Crystal; Space group; Functional; Remark; ΔE_mix vs. I4/mmm VPd₃ and I4/mmm VCu₃ [meV/atom]
orthorhombic Pd₃Cu₃V₂; C222; mBEEF; "not the ground state; doubtful: it includes the strain energy of another functional's geometry"; -112.2